Simulation summary

- YHfGe$_4$ (space group Amm2): r2SCAN cell volume per atom 19.5 Å³ per atom